{"formula": "LiSrSbF6", "sg": "Pmn21", "xc": "r2SCAN+rVV10", "calculated band gap [eV]": 5.06}
{"formula": "NaV2O4", "sg": "C2/m", "xc": "PBE", "formation energy [eV per atom]": -2.23}
{"formula": "Ni2O3", "sg": "Pbcn", "xc": "PBE", "ρ [g cm⁻³]": 6.18, "energy relative to competing phases [meV atom⁻¹]": 46, "cohesive energy (E_coh) [eV per atom]": 4.51, "total density of states (TDOS) at E_F [per eV per atom]": 0.55, "lab value": "Ni2O3 (phase not stated): density = 4.84 g/cm³"}
{"formula": "FeVO3", "sg": "R3c", "xc": "PBE+U", "cell volume per atom [A^3/atom]": 10.5}